Computed values

## NH2/NH-terminated amorphous Si3N4 (4.3 NH2/nm², 4.3 NH/nm²), dimethylbis(methylcyclopentadienyl)hafnium adsorbed on a full inhibitor layer of acetic acid (bound by AcOH + NH2* → C2H3O2* + NH3; 4.3 per nm²), less one molecule per cell,, supercell area of 1.16 nm²
r2SCAN+rVV10 results
remark: not checked against measurements; crowded by its periodic images; one patch of a glass that a learned potential made; the slab has a lower form
adsorption energy of the intact molecule, negative when bound: -0.98 eV

## Si(100) (2×1) reconstructed surface with every dimer atom capped by one H, MoOCl4 adsorbed, supercell area of 1.18 nm²
rev-vdW-DF2//r2SCAN+rVV10 results
remark: not checked against measurements; an electron probably moves on adsorption
adsorption energy of the intact molecule, negative when bound: -0.74 eV

## amorphous SiO2 surface with a Si-CH3 density of 4.1 nm⁻², butanethiol adsorbed, supercell area of 1.45 nm²
optB88-vdW//r2SCAN+rVV10 results
remark: not checked against measurements; one patch of a glass that a learned potential made; the slab may have a lower form
adsorption energy of the intact molecule, negative when bound: -0.81 eV

## amorphous Al2O3 with 7.2 OH/nm², trimethylaluminium adsorbed on a full inhibitor layer of bis(dimethylamino)dimethylsilane (bound by SiMe2(NMe2)2 + H* → SiC4H12N* + C2H7N; 1.8 per nm²), supercell area of 1.11 nm²
HSE06-D3(BJ)//r2SCAN+rVV10 results
remark: not checked against measurements; one patch of a glass that a learned potential made; the slab has a lower form
adsorption energy of the intact molecule, negative when bound: -1.69 eV

## Ru (0001), bare, bis(ethylcyclopentadienyl)ruthenium adsorbed on a full inhibitor layer of benzaldehyde (bound by benzaldehyde → C7H5O* + ½ H2; 2.5 per nm²), supercell area of 1.57 nm²
rev-vdW-DF2//r2SCAN+rVV10 results
remark: not checked against measurements
adsorption energy of the intact molecule, negative when bound: -0.89 eV

## amorphous HfO2 with 6.7 OH/nm², bis(cyclopentadienyl)dimethylhafnium adsorbed on a full inhibitor layer of butanethiol (bound by BuSH + OH* → C4H9S* + H2O; 3.3 per nm²), supercell area of 1.19 nm²
optB88-vdW//r2SCAN+rVV10 results
remark: not checked against measurements; one patch of a glass that a learned potential made
adsorption energy of the intact molecule, negative when bound: -0.93 eV

## W (110), bare, HfI4 adsorbed on a full inhibitor layer of butanethiol (bound by BuSH → C4H9* + S* + ½ H2; 2.7 per nm²), less one molecule per cell,, supercell area of 1.48 nm²
optB88-vdW//r2SCAN+rVV10 results
remark: not checked against measurements
adsorption energy of the intact molecule, negative when bound: -3.25 eV

## amorphous Si2N2O (1.7 NH2/nm², 3.4 OH/nm², 3.4 NH/nm²), tricarbonyl(trimethylenemethane)ruthenium adsorbed on a full inhibitor layer of (dimethylamino)trimethylsilane (bound by SiMe3(NMe2) + H* → SiC3H9* + C2H7N; 2.5 per nm²), supercell area of 1.18 nm²
r2SCAN+rVV10 results
remark: not checked against measurements; one patch of a glass that a learned potential made; the slab has a lower form
adsorption energy of the intact molecule, negative when bound: -0.48 eV

## Mo (110), bare, MoO2Cl2 adsorbed on a full inhibitor layer of 1-hexyne (bound by BuCCH → C6H9* + ½ H2; 5.9 per nm²), supercell area of 1.54 nm²
r2SCAN+rVV10 results
remark: not checked against measurements
adsorption energy of the intact molecule, negative when bound: -0.46 eV

## bare TiN(100), bis(ethylcyclopentadienyl)ruthenium adsorbed on a full inhibitor layer of 1,2,4-triazole (bound by triazole → C2H2N3* + ½ H2; 5.6 per nm²), less one molecule per cell,, 1.78 nm² cell
optB88-vdW//r2SCAN+rVV10 results
remark: not checked against measurements
adsorption energy of the intact molecule, negative when bound: -1.16 eV

## amorphous Ta2O5 with 4.7 OH per nm², tetrakis(dimethylamido)hafnium adsorbed on a full inhibitor layer of butylphosphonic acid (bound by BuPO3H2 + OH* → PC4H10O3* + H2O; 4.7 per nm²), less one molecule per cell,, 1.27 nm² cell
HSE06-D3(BJ)//r2SCAN+rVV10 results
remark: not checked against measurements; one patch of a glass that a learned potential made; the reference layer relaxed to a lower form; the slab has a lower form
adsorption energy of the intact molecule, negative when bound: -0.88 eV

## wurtzite-type CoO(0001) surface with a bridging OH coverage of 5.7 nm⁻² (model of the native oxide of Co), H2 adsorbed on a full inhibitor layer of acetylacetone (enol) (bound by Hacac + OH* → C5H7O2* + H2O; 2.8 per nm²), supercell area of 1.40 nm²
r2SCAN+rVV10 results
remark: this method missed its lab check on layers' densities and losses
adsorption energy of the intact molecule, negative when bound: -0.10 eV

## bare (010) surface plane of NiSi (Pnma indexing, shortest cell edge along b), tricarbonyl(trimethylenemethane)ruthenium adsorbed on a full inhibitor layer of aniline (bound by aniline → C6H6N* + H*; 2.7 per nm²), supercell area of 1.13 nm²
rev-vdW-DF2//r2SCAN+rVV10 results
remark: not checked against measurements; the slab has a lower form
adsorption energy of the intact molecule, negative when bound: -0.67 eV

## amorphous TiO2 with 4.1 OH/nm², tricarbonyl(trimethylenemethane)ruthenium adsorbed on a full inhibitor layer of butylphosphonic acid (bound by BuPO3H2 + OH* → PC4H10O3* + H2O; 3.4 per nm²), supercell area of 1.46 nm²
rev-vdW-DF2//r2SCAN+rVV10 results
remark: not checked against measurements; one patch of a glass that a learned potential made
adsorption energy of the intact molecule, negative when bound: -0.65 eV

## a-MoO3 surface (4.1 OH nm⁻²) representing the native oxide of molybdenum, pyridine adsorbed, supercell area of 1.46 nm²
optB88-vdW//r2SCAN+rVV10 results
remark: not checked against measurements; one patch of a glass that a learned potential made
adsorption energy of the intact molecule, negative when bound: -0.99 eV

## Co (0001), bare, MoCl5 adsorbed on a full inhibitor layer of acetic acid (bound by AcOH → C2H3O2* + ½ H2; 6.8 per nm²), supercell area of 1.47 nm²
rev-vdW-DF2//r2SCAN+rVV10 results
remark: not checked against measurements; the adsorbed precursor is ionized, so this holds only at about one per cell
adsorption energy of the intact molecule, negative when bound: -1.33 eV

## hydroxylated m-ZrO2(-111) with 4.5 × 10¹⁴ bridging OH/cm², tricarbonyl(trimethylenemethane)ruthenium adsorbed on a full inhibitor layer of butylphosphonic acid (bound by BuPO3H2 + OH* → PC4H10O3* + H2O; 4.5 per nm²), supercell area of 1.33 nm²
r2SCAN+rVV10 results
remark: not checked against measurements; the reference layer relaxed to a lower form
adsorption energy of the intact molecule, negative when bound: -0.61 eV